Relaxed structures from a DFT study of C on Si's site near the interface of nitrided SiO2 on the polar faces of 4H-SiC

They can include metastable forms and reference structures, such as a clean host or a free molecule. Learned potentials proposed many of the starting structures, and made any amorphous part.

A periodic cell (C84H3N13O62Si121, charge -1, net moment 1 μB), relaxed in r2SCAN:
283
Lattice="11.0972 0 0 -0.4268 11.089 0 -0.4669 -0.38 26.8402" pbc="T T T"
C 7.991 0.709 0.551
C 2.034 2.069 0.715
C 3.293 7.298 0.702
C 0.213 7.958 0.693
C 10.134 2.947 0.801
C 6.345 6.525 0.761
N 5.012 1.387 0.928
C 1.22 5.069 0.867
N 8.381 8.796 0.894
N 5.412 9.575 0.873
N 2.457 10.259 0.945
N 10.55 10.98 0.901
N 7.1 3.616 0.974
N 4.199 4.296 0.974
N 9.256 5.834 1.01
Si 9.735 1.143 1.319
Si 5.033 7.863 1.294
Si 2 8.561 1.342
Si 10.052 9.299 1.308
Si 7.11 10.016 1.269
Si 1.583 0.333 1.37
Si 6.688 1.911 1.362
Si 3.765 2.599 1.37
Si 0.769 3.342 1.431
Si 8.781 4.144 1.44
Si 5.848 4.787 1.443
Si 2.949 5.525 1.435
Si 8.055 7.086 1.414
Si 4.146 10.767 1.373
Si -0.152 6.261 1.476
C 9.69 1.142 3.219
C 6.72 1.864 3.249
C 5 7.784 3.207
C 1.999 8.509 3.236
C 10.132 9.251 3.218
C 7.136 10.039 3.196
C 1.585 0.389 3.254
C 3.721 2.602 3.26
C 0.752 3.345 3.293
C 8.837 4.097 3.302
C 5.864 4.841 3.303
C 2.888 5.576 3.298
C -0.112 6.302 3.322
C 7.987 7.068 3.285
C 4.149 10.743 3.256
Si 6.281 0.15 3.894
Si 3.295 0.88 3.9
Si 0.307 1.615 3.894
Si 8.417 2.361 3.904
Si 5.438 3.101 3.904
Si 2.461 3.841 3.919
Si 10.553 4.574 3.927
Si 7.564 5.339 3.931
Si 4.59 6.073 3.915
Si 1.598 6.8 3.922
Si 9.697 7.553 3.92
Si 6.706 8.307 3.873
Si 3.715 9.017 3.879
Si 0.729 9.75 3.888
Si 8.845 10.498 3.862
C 6.278 0.146 5.795
C 3.299 0.885 5.786
C 0.309 1.619 5.778
C 8.428 2.356 5.795
C 5.452 3.106 5.781
C 2.457 3.847 5.793
C 10.553 4.586 5.795
C 7.568 5.336 5.806
C 4.588 6.073 5.797
C 1.595 6.807 5.809
C 9.697 7.555 5.804
C 6.701 8.293 5.777
C 3.715 9.014 5.784
C 0.734 9.751 5.782
C 8.844 10.491 5.767
Si 1.591 0.388 6.411
Si 9.71 1.115 6.419
Si 6.718 1.869 6.428
Si 3.747 2.614 6.406
Si 0.739 3.352 6.407
Si 8.845 4.095 6.416
Si 5.863 4.834 6.429
Si 2.882 5.573 6.426
Si -0.122 6.317 6.422
Si 7.988 7.062 6.429
Si 5 7.794 6.428
Si 2.012 8.531 6.447
Si 10.129 9.277 6.438
Si 7.134 10.009 6.421
Si 4.137 10.74 6.434
C 1.601 0.404 8.276
C 9.719 1.103 8.303
C 6.724 1.868 8.312
C 3.767 2.62 8.256
C 0.732 3.361 8.262
C 8.838 4.098 8.284
C 5.861 4.835 8.312
C 2.884 5.575 8.299
C -0.128 6.322 8.292
C 7.992 7.06 8.318
C 4.996 7.788 8.315
C 2.007 8.538 8.349
C 10.135 9.287 8.336
C 7.13 10.004 8.311
C 4.126 10.735 8.336
Si 8.01 0.636 8.946
Si 5.003 1.38 8.94
Si 2.059 2.136 8.891
Si 10.114 2.848 8.876
Si 7.142 3.602 8.941
Si 1.168 5.102 8.901
Si 9.276 5.813 8.941
Si -0.047 -0.08 8.999
Si 4.153 4.334 8.956
Si 6.281 6.559 8.951
Si 3.288 7.294 8.968
Si 0.293 8.029 8.974
Si 8.423 8.789 8.954
Si 5.414 9.509 8.956
Si 2.39 10.283 9.012
C 2.105 2.243 10.646
C 10.109 2.842 10.719
C 8.041 0.628 10.839
C 5.005 1.375 10.828
C 7.15 3.601 10.834
C 1.159 5.141 10.758
C 9.272 5.802 10.842
C 6.287 6.564 10.845
C 8.415 8.792 10.845
C 4.183 4.359 10.859
C 3.278 7.287 10.87
C 0.266 8.01 10.879
C 5.376 9.505 10.85
C 0.074 -0.107 10.957
C 2.265 10.297 10.973
Si 0.785 3.333 11.122
Si 6.718 1.869 11.437
Si 3.678 2.612 11.414
Si 8.882 4.056 11.439
Si 7.998 7.054 11.445
Si 9.795 1.139 11.453
Si 5.879 4.835 11.479
Si 2.85 5.543 11.484
Si -0.12 6.275 11.498
Si 4.982 7.762 11.496
Si 1.962 8.496 11.512
Si 10.134 9.281 11.507
Si 7.11 10.008 11.458
Si 4.075 10.757 11.464
C 1.49 -0.037 11.681
C 0.741 3.322 12.851
C 1.579 0.316 13.289
C 9.731 1.155 13.347
C 6.687 1.872 13.307
C 3.687 2.596 13.335
C 7.996 7.044 13.314
C 7.103 10 13.345
C 4.133 10.696 13.343
C 8.905 4.034 13.363
C 5.908 4.821 13.399
C 2.83 5.484 13.433
C 4.968 7.714 13.421
C 1.966 8.446 13.393
C 10.094 9.283 13.412
C -0.129 6.229 13.464
Si 0.387 1.79 13.807
Si 6.242 0.15 13.933
Si 3.305 0.864 13.912
Si 8.409 2.344 13.926
Si 2.222 3.704 13.869
Si -0.363 4.342 13.898
Si 7.664 5.312 13.93
Si 3.679 8.97 13.931
Si 5.408 3.11 13.968
Si 9.673 7.557 13.972
Si 6.696 8.254 13.976
Si 0.71 9.707 14.048
Si 8.797 10.539 13.954
Si 4.553 5.951 14.054
Si 1.571 6.703 14.091
C 0.768 3.224 15.171
H 6.71 8.251 15.458
O 3.569 0.947 15.564
O 8.36 2.182 15.571
O 7.954 5.432 15.551
O 3.493 8.937 15.562
O 8.517 10.729 15.591
N 6.257 0.398 15.682
N 5.33 3.083 15.74
O 4.559 5.68 15.704
N 9.505 7.753 15.689
N 0.734 9.419 15.822
N 1.637 6.782 15.879
Si 7.879 0.747 16.187
Si 4.983 1.438 16.251
H 0.758 3.167 16.26
Si 2.134 8.433 16.29
Si 8.99 6.296 16.443
Si 4.998 4.477 16.723
O 10.363 5.423 16.724
Si -0.618 8.76 16.702
Si 0.616 6.245 17.186
O 6.113 5.142 17.721
O 0.029 7.672 17.74
O 7.877 0.857 17.771
O 3.902 3.924 17.834
O 8.221 6.741 17.768
O 2.584 8.431 17.826
O 9.759 9.674 17.834
O 4.823 1.477 17.874
Si 6.864 6.323 18.524
O 1.163 5.65 18.621
Si 3.966 2.572 18.735
O 5.946 7.653 18.699
O 0.257 0.645 18.84
O 2.475 2.002 18.98
Si 9.993 10.456 19.22
Si 7.601 0.368 19.271
O 6.006 10.325 19.331
Si 2.454 8.855 19.36
O 2.062 10.425 19.389
Si 1.699 0.74 19.577
Si 5.52 8.819 19.743
O 8.98 -0.266 19.785
O 7.419 5.796 19.946
Si 0.674 6.376 20.025
O 3.931 8.765 20.003
O 7.4 1.716 20.14
O 10.131 6.207 20.119
O 1.417 7.84 20.1
O 4.618 2.765 20.199
O -0.397 9.803 20.569
Si 8.795 5.509 20.75
O 8.917 3.879 20.862
O 6.209 8.436 21.15
O 1.395 0.863 21.18
Si 7.904 2.698 21.335
O 1.181 5.656 21.394
Si 5.114 2.602 21.724
Si 0.193 10.668 21.834
O 6.531 3.379 21.888
O 5.434 1.066 22.156
O 8.571 6.123 22.221
O 7.586 10.415 22.159
O 8.632 1.828 22.499
Si 6.595 9.196 22.505
O 3.97 3.117 22.731
O 10.51 0.039 22.781
O 1.25 9.904 22.8
Si 8.954 0.321 23.004
Si 1.286 5.784 22.996
O 5.306 9.806 23.261
O 2.339 6.924 23.444
O 7.332 8.153 23.449
Si 5.277 0.236 23.538
O 1.828 4.375 23.545
Si 7.729 6.601 23.494
O 6.4 5.693 23.669
O -0.103 6.129 23.737
O 3.713 0.225 23.863
Si 3.182 3.659 24.026
Si 2.029 10.359 24.156
O 8.606 0.003 24.57
O 4.588 7.314 24.672
O 6.134 0.871 24.779
O 4.201 4.674 24.766
Si 5.294 5.859 24.827
O 8.635 6.536 24.811
Si 2.992 7.525 24.787
O 2.573 9.06 24.925
O 1.502 0.133 25.123
O 2.648 2.53 25.055
Si 10.125 6.053 25.103
O -0.052 2.162 25.208
O 8.274 2.363 25.346
Si 7.597 0.865 25.521
O 9.98 4.469 25.46
Si 1.425 1.655 25.683
Si 9.735 2.912 25.826
O 2.539 6.707 26.121
O -0.287 7.152 26.12
O 6.122 5.874 26.207
H 0.798 4.697 26.618

A periodic cell (C84H3N13O62Si121, charge -1, net moment 1 μB), relaxed in r2SCAN:
283
Lattice="11.0972 0 0 -0.4268 11.089 0 -0.4669 -0.38 26.8402" pbc="T T T"
C 7.979 0.695 0.55
C 2.021 2.054 0.718
C 3.28 7.283 0.706
C 0.202 7.94 0.696
C 10.123 2.934 0.803
C 6.333 6.509 0.765
N 4.996 1.37 0.93
C 1.208 5.052 0.871
N 8.367 8.779 0.893
N 5.397 9.558 0.874
N 2.442 10.242 0.947
N 10.537 10.963 0.901
N 7.087 3.601 0.978
N 4.185 4.278 0.98
N 9.243 5.818 1.011
Si 9.723 1.128 1.319
Si 5.02 7.846 1.297
Si 1.987 8.544 1.347
Si 10.039 9.281 1.307
Si 7.095 9.999 1.267
Si 1.569 0.317 1.371
Si 6.672 1.895 1.363
Si 3.75 2.581 1.376
Si 0.757 3.326 1.436
Si 8.77 4.13 1.443
Si 5.834 4.769 1.448
Si 2.936 5.508 1.44
Si 8.041 7.069 1.415
Si 4.13 10.75 1.375
Si -0.165 6.242 1.478
C 9.675 1.126 3.217
C 6.699 1.848 3.249
C 4.985 7.766 3.209
C 1.985 8.49 3.239
C 10.118 9.229 3.215
C 7.119 10.022 3.191
C 1.57 0.371 3.256
C 3.703 2.583 3.268
C 0.739 3.325 3.299
C 8.825 4.081 3.305
C 5.847 4.819 3.311
C 2.874 5.556 3.305
C -0.125 6.277 3.326
C 7.971 7.048 3.284
C 4.132 10.726 3.259
Si 6.266 0.132 3.893
Si 3.277 0.862 3.908
Si 0.292 1.597 3.897
Si 8.397 2.346 3.897
Si 5.415 3.08 3.915
Si 2.445 3.82 3.93
Si 10.542 4.55 3.939
Si 7.549 5.319 3.933
Si 4.575 6.055 3.919
Si 1.584 6.781 3.925
Si 9.682 7.527 3.915
Si 6.692 8.289 3.872
Si 3.701 9 3.881
Si 0.714 9.731 3.886
Si 8.829 10.478 3.855
C 6.263 0.129 5.792
C 3.277 0.865 5.798
C 0.291 1.597 5.781
C 8.399 2.344 5.78
C 5.416 3.083 5.801
C 2.439 3.826 5.811
C 10.547 4.553 5.817
C 7.548 5.312 5.808
C 4.572 6.056 5.802
C 1.581 6.788 5.814
C 9.679 7.52 5.791
C 6.687 8.273 5.775
C 3.702 8.999 5.785
C 0.717 9.727 5.777
C 8.826 10.47 5.754
Si 1.566 0.36 6.416
Si 9.677 1.104 6.398
Si 6.697 1.852 6.428
Si 3.711 2.588 6.44
Si 0.734 3.315 6.436
Si 8.826 4.071 6.418
Si 5.842 4.813 6.434
Si 2.868 5.558 6.432
Si -0.135 6.293 6.425
Si 7.971 7.038 6.427
Si 4.987 7.778 6.429
Si 1.999 8.517 6.446
Si 10.107 9.241 6.416
Si 7.12 9.991 6.417
Si 4.126 10.724 6.437
C 1.55 0.348 8.282
C 9.672 1.103 8.255
C 6.697 1.857 8.309
C 3.71 2.588 8.323
C 0.743 3.31 8.322
C 8.822 4.078 8.285
C 5.837 4.81 8.317
C 2.872 5.56 8.305
C -0.135 6.293 8.296
C 7.97 7.031 8.313
C 4.984 7.773 8.316
C 1.999 8.525 8.349
C 10.106 9.233 8.286
C 7.117 9.988 8.304
C 4.117 10.726 8.336
Si 7.983 0.623 8.945
Si 10.087 2.818 8.877
Si 7.126 3.584 8.945
Si 1.161 5.075 8.904
Si 9.262 5.794 8.94
Si 8.405 8.762 8.947
Si 4.995 1.365 8.959
Si 2.021 2.011 8.959
Si 4.132 4.318 8.964
Si 6.262 6.537 8.951
Si 3.277 7.286 8.968
Si 0.281 8.017 8.96
Si 5.408 9.494 8.957
Si 2.386 10.271 9.011
Si 10.508 10.96 8.962
C 10.083 2.812 10.722
C 7.958 0.637 10.835
C 5.006 1.378 10.846
C 7.14 3.596 10.838
C 1.174 5.058 10.757
C 9.271 5.788 10.839
C 6.259 6.533 10.845
C 8.386 8.742 10.833
C 10.406 10.932 10.751
C 2.071 1.887 10.861
C 4.137 4.328 10.867
C 3.26 7.307 10.87
C 0.271 8.005 10.862
C 5.4 9.485 10.851
C 2.355 10.382 10.966
Si 0.744 3.248 11.157
Si 9.724 1.089 11.404
Si 6.704 1.871 11.45
Si 8.876 4.048 11.441
Si 7.98 7.033 11.438
Si 10.104 9.305 11.435
Si 7.119 9.995 11.448
Si 3.712 2.582 11.489
Si 5.862 4.814 11.485
Si 2.838 5.549 11.495
Si -0.114 6.256 11.489
Si 4.979 7.756 11.495
Si 1.953 8.559 11.494
Si 4.141 10.75 11.48
C 2.016 0.501 11.648
C 0.757 3.336 12.873
C 1.693 0.436 13.279
C 9.747 1.159 13.318
C 6.707 1.885 13.323
C 8.01 7.054 13.304
C 7.128 10.005 13.343
C 3.726 2.631 13.389
C 8.919 4.046 13.364
C 5.922 4.835 13.405
C 2.835 5.508 13.437
C 4.98 7.724 13.419
C 1.984 8.491 13.37
C 10.125 9.315 13.359
C 4.177 10.715 13.362
C -0.115 6.247 13.45
Si 0.4 1.804 13.816
Si 8.439 2.348 13.921
Si 2.235 3.73 13.896
Si -0.355 4.366 13.905
Si 7.684 5.331 13.929
Si 9.695 7.594 13.938
Si 3.704 8.995 13.923
Si 8.828 10.551 13.929
Si 6.284 0.158 13.952
Si 3.377 0.898 13.976
Si 5.451 3.132 14
Si 6.714 8.263 13.97
Si 0.739 9.777 13.978
Si 4.564 5.967 14.057
Si 1.579 6.745 14.076
C 0.768 3.251 15.184
O 7.977 5.463 15.549
H 6.721 8.252 15.453
O 3.509 8.968 15.55
O 3.654 0.971 15.622
O 8.418 2.189 15.567
O 8.571 10.732 15.576
N 6.322 0.41 15.704
O 4.564 5.685 15.705
N 9.522 7.802 15.657
N 5.4 3.105 15.769
N 0.745 9.496 15.765
N 1.646 6.844 15.859
Si 7.948 0.753 16.189
Si 5.069 1.462 16.292
H 0.754 3.207 16.274
Si 2.134 8.499 16.265
Si 9.01 6.349 16.423
Si 5.033 4.501 16.733
O 10.384 5.48 16.708
Si -0.607 8.83 16.658
Si 0.629 6.311 17.169
O 6.146 5.182 17.715
O 0.047 7.746 17.702
O 7.948 0.874 17.774
O 3.94 3.946 17.846
O 8.249 6.794 17.754
O 2.575 8.51 17.804
O 9.78 9.736 17.809
O 4.902 1.514 17.915
Si 6.898 6.363 18.512
O 1.173 5.709 18.602
O 5.977 7.688 18.684
O 0.294 0.682 18.84
Si 4.012 2.6 18.756
O 2.521 2.028 18.997
Si 10.025 10.492 19.208
Si 7.641 0.394 19.272
Si 2.475 8.895 19.35
O 6.044 10.353 19.326
O 2.098 10.466 19.419
Si 1.728 0.777 19.593
Si 5.547 8.848 19.73
O 9.017 -0.239 19.798
O 7.45 5.825 19.93
Si 0.693 6.413 20.02
O 3.958 8.787 19.974
O 7.43 1.743 20.138
O 10.151 6.242 20.12
O 1.443 7.873 20.09
O 4.65 2.81 20.222
O -0.364 9.824 20.55
Si 8.816 5.536 20.748
O 8.94 3.906 20.867
O 6.226 8.453 21.139
O 1.4 0.894 21.193
Si 7.935 2.717 21.341
O 1.199 5.685 21.385
Si 5.144 2.617 21.742
Si 0.208 10.681 21.827
O 6.564 3.386 21.912
O 5.452 1.073 22.154
O 8.573 6.144 22.218
O 7.584 10.434 22.16
O 8.668 1.84 22.496
Si 6.6 9.208 22.5
O 10.519 0.024 22.78
O 3.999 3.115 22.756
O 1.266 9.912 22.789
Si 8.967 0.328 23.004
Si 1.295 5.789 22.991
O 5.302 9.807 23.25
O 7.334 8.166 23.449
Si 5.28 0.239 23.532
O 1.84 4.373 23.52
Si 7.729 6.613 23.491
O 2.343 6.928 23.451
O 6.396 5.708 23.668
O -0.098 6.117 23.734
O 3.717 0.235 23.858
Si 3.185 3.662 24.031
Si 2.037 10.364 24.15
O 8.614 0.01 24.57
O 4.588 7.32 24.691
O 6.135 0.864 24.778
O 4.194 4.684 24.775
Si 5.294 5.864 24.832
O 8.637 6.537 24.805
Si 2.991 7.529 24.796
O 2.577 9.067 24.924
O 1.505 0.136 25.116
O 2.638 2.54 25.062
Si 10.125 6.045 25.098
O -0.06 2.157 25.21
O 8.264 2.362 25.35
Si 7.595 0.86 25.521
O 9.972 4.463 25.458
Si 1.419 1.653 25.684
Si 9.727 2.906 25.828
O 2.526 6.708 26.124
O -0.29 7.138 26.122
O 6.122 5.862 26.211
H 0.788 4.679 26.621

A periodic cell (C84H3N13O62Si121, charge -2), relaxed in r2SCAN:
283
Lattice="11.0972 0 0 -0.4268 11.089 0 -0.4669 -0.38 26.8402" pbc="T T T"
C 7.982 0.708 0.533
C 2.022 2.066 0.709
C 3.284 7.294 0.691
C 0.205 7.956 0.684
C 10.125 2.946 0.793
C 6.335 6.524 0.755
N 4.999 1.385 0.911
C 1.211 5.066 0.855
N 8.37 8.789 0.876
N 5.403 9.57 0.856
N 2.445 10.257 0.928
N 10.539 10.976 0.883
N 7.09 3.617 0.962
N 4.19 4.292 0.961
N 9.246 5.831 0.997
Si 9.724 1.138 1.309
Si 6.676 1.909 1.348
Si 5.024 7.86 1.289
Si 1.993 8.558 1.331
Si 10.038 9.297 1.296
Si 7.101 10.011 1.256
Si 1.57 0.33 1.357
Si 3.753 2.598 1.362
Si 0.761 3.341 1.426
Si 8.772 4.142 1.434
Si 5.837 4.785 1.436
Si 2.941 5.52 1.427
Si 8.043 7.084 1.405
Si 4.136 10.763 1.36
Si -0.162 6.256 1.466
C 1.574 0.385 3.236
C 9.677 1.14 3.205
C 6.706 1.862 3.232
C 3.71 2.6 3.249
C 4.989 7.78 3.198
C 1.991 8.502 3.219
C 10.119 9.244 3.201
C 7.124 10.035 3.179
C 4.139 10.739 3.238
C 0.743 3.343 3.285
C 8.825 4.096 3.294
C 5.85 4.837 3.296
C 2.879 5.571 3.288
C -0.123 6.295 3.309
C 7.974 7.064 3.273
Si 8.833 10.493 3.843
Si 6.274 0.147 3.876
Si 3.287 0.877 3.884
Si 0.295 1.612 3.877
Si 8.401 2.36 3.888
Si 5.427 3.096 3.9
Si 2.451 3.836 3.911
Si 10.542 4.569 3.922
Si 7.552 5.335 3.926
Si 4.578 6.07 3.908
Si 1.587 6.792 3.907
Si 9.686 7.542 3.906
Si 6.695 8.306 3.863
Si 3.707 9.014 3.864
Si 0.718 9.742 3.866
C 8.835 10.484 5.747
C 6.279 0.144 5.77
C 3.292 0.88 5.766
C 0.299 1.612 5.756
C 8.409 2.358 5.774
C 5.436 3.101 5.78
C 2.448 3.839 5.791
C 10.546 4.576 5.794
C 7.554 5.331 5.803
C 4.578 6.07 5.793
C 1.586 6.792 5.789
C 9.684 7.537 5.784
C 6.693 8.289 5.768
C 3.709 9.012 5.767
C 0.725 9.74 5.751
Si 1.582 0.376 6.373
Si 9.692 1.119 6.388
Si 6.706 1.865 6.421
Si 3.73 2.601 6.409
Si 0.732 3.336 6.404
Si 8.832 4.088 6.41
Si 5.849 4.829 6.429
Si 2.872 5.568 6.421
Si -0.129 6.309 6.415
Si 7.977 7.057 6.424
Si 4.99 7.794 6.423
Si 1.999 8.52 6.418
Si 10.121 9.26 6.405
Si 7.127 10.007 6.41
Si 4.141 10.743 6.41
C 1.582 0.369 8.226
C 9.691 1.115 8.257
C 6.707 1.867 8.311
C 3.734 2.606 8.28
C 0.731 3.338 8.273
C 8.824 4.096 8.28
C 5.839 4.829 8.317
C 2.872 5.572 8.298
C -0.134 6.311 8.29
C 7.977 7.058 8.316
C 4.984 7.792 8.312
C 1.994 8.52 8.303
C 10.12 9.262 8.288
C 7.121 10.004 8.304
C 4.136 10.743 8.296
Si -0.105 -0.099 8.915
Si 7.999 0.636 8.942
Si 4.992 1.372 8.95
Si 2.031 2.069 8.868
Si 10.095 2.842 8.867
Si 7.127 3.598 8.941
Si 1.159 5.086 8.899
Si 9.264 5.813 8.937
Si 8.417 8.792 8.949
Si 2.418 10.251 8.94
Si 4.128 4.324 8.959
Si 6.263 6.56 8.952
Si 3.273 7.301 8.966
Si 0.29 8.031 8.951
Si 5.402 9.515 8.96
C 1.992 1.868 10.739
C 10.088 2.839 10.716
C 0.096 -0.038 10.82
C 8.034 0.638 10.837
C 7.134 3.604 10.834
C 1.163 5.062 10.758
C 9.266 5.81 10.835
C 6.261 6.562 10.848
C 8.435 8.822 10.844
C 4.995 1.374 10.852
C 4.105 4.305 10.867
C 3.249 7.321 10.871
C 0.277 8.018 10.861
C 5.366 9.521 10.865
C 2.264 10.388 10.854
C 1.584 0.385 11.05
Si 0.746 3.251 11.175
Si 8.869 4.066 11.441
Si 7.996 7.072 11.444
Si 9.798 1.137 11.457
Si 6.715 1.873 11.454
Si 3.645 2.537 11.507
Si 5.843 4.818 11.48
Si 2.826 5.555 11.495
Si -0.118 6.271 11.489
Si 4.962 7.78 11.504
Si 1.945 8.584 11.518
Si 10.182 9.34 11.501
Si 7.112 10.024 11.469
Si 4.05 10.768 11.509
C 0.748 3.286 12.9
C 9.753 1.179 13.348
C 6.694 1.889 13.325
C 8 7.067 13.312
C 3.676 2.596 13.433
C 8.904 4.058 13.357
C 5.895 4.835 13.391
C 2.821 5.517 13.428
C -0.131 6.255 13.433
C 4.961 7.738 13.427
C 1.945 8.517 13.415
C 10.136 9.322 13.421
C 7.114 10.022 13.359
C 4.105 10.737 13.418
Si 8.432 2.358 13.922
Si 2.207 3.746 13.913
Si -0.36 4.382 13.896
Si 7.656 5.331 13.918
Si 8.832 10.563 13.948
Si 6.25 0.168 13.967
C 1.557 0.446 14.045
Si 0.401 1.814 14.002
Si 5.42 3.126 13.995
Si 4.545 5.975 14.049
Si 9.688 7.592 13.963
Si 6.696 8.276 13.976
Si 3.664 8.996 13.959
Si 1.555 6.738 14.084
Si 3.275 0.887 14.171
Si 0.722 9.808 14.192
C 0.721 3.399 15.218
O 7.916 5.44 15.547
H 6.713 8.262 15.459
O 8.438 2.2 15.572
O 3.485 8.881 15.592
O 8.608 10.73 15.598
N 6.372 0.418 15.72
O 4.556 5.691 15.7
N 9.51 7.735 15.692
O 3.753 1.005 15.768
N 5.453 3.133 15.768
N 1.618 6.722 15.885
N 0.739 9.322 15.93
Si 7.993 0.758 16.193
Si 5.174 1.501 16.343
H 0.71 3.428 16.308
Si 2.136 8.355 16.328
Si 8.97 6.287 16.433
Si 5.019 4.505 16.724
O 10.315 5.391 16.747
Si -0.618 8.697 16.758
Si 0.592 6.182 17.188
O 6.099 5.178 17.75
O 7.992 0.875 17.782
O 3.911 3.924 17.815
O 8.219 6.752 17.765
O 0.004 7.591 17.794
O 2.63 8.286 17.856
O 9.733 9.608 17.886
O 5.064 1.583 17.975
Si 6.869 6.352 18.531
O 1.151 5.584 18.628
Si 4.036 2.595 18.743
O 5.963 7.688 18.693
O 0.299 0.606 18.808
O 2.58 1.915 18.922
Si 10.012 10.444 19.227
Si 7.647 0.397 19.271
O 6.055 10.348 19.326
O 2.073 10.353 19.335
Si 2.489 8.792 19.36
Si 1.754 0.688 19.521
Si 5.552 8.848 19.741
O 9.026 -0.213 19.824
O 7.42 5.823 19.955
Si 0.678 6.344 20.018
O 3.965 8.78 20.021
O 7.404 1.74 20.141
O 10.134 6.212 20.134
O 1.454 7.791 20.124
O 4.59 2.859 20.237
O -0.375 9.789 20.574
Si 8.793 5.526 20.756
O 8.915 3.897 20.871
O 1.458 0.836 21.129
O 6.256 8.453 21.139
Si 7.908 2.712 21.343
O 1.172 5.615 21.394
Si 5.112 2.631 21.741
Si 0.225 10.676 21.813
O 6.539 3.386 21.913
O 5.418 1.081 22.136
O 8.564 6.14 22.227
O 7.617 10.421 22.175
O 8.643 1.841 22.5
Si 6.615 9.209 22.503
O 10.546 0.082 22.754
O 3.979 3.125 22.767
O 1.266 9.911 22.794
Si 8.987 0.339 23.003
Si 1.276 5.777 22.992
O 5.308 9.817 23.226
O 2.324 6.926 23.431
Si 5.281 0.245 23.517
Si 7.72 6.608 23.499
O 7.324 8.162 23.465
O 1.822 4.378 23.565
O 6.388 5.701 23.663
O -0.115 6.128 23.726
O 3.723 0.229 23.869
Si 3.176 3.667 24.049
Si 2.036 10.365 24.154
O 8.644 0.022 24.571
O 4.576 7.321 24.649
O 6.155 0.87 24.748
O 4.192 4.687 24.784
Si 5.286 5.871 24.824
O 8.626 6.533 24.813
Si 2.98 7.525 24.776
O 2.569 9.062 24.919
O 1.5 0.139 25.111
O 2.644 2.531 25.067
Si 10.119 6.053 25.097
O -0.058 2.163 25.2
O 8.268 2.374 25.336
O 9.978 4.469 25.448
Si 7.607 0.869 25.512
Si 1.416 1.655 25.685
Si 9.731 2.914 25.823
O 2.533 6.704 26.107
O -0.291 7.153 26.107
O 6.118 5.894 26.197
H 0.791 4.694 26.605
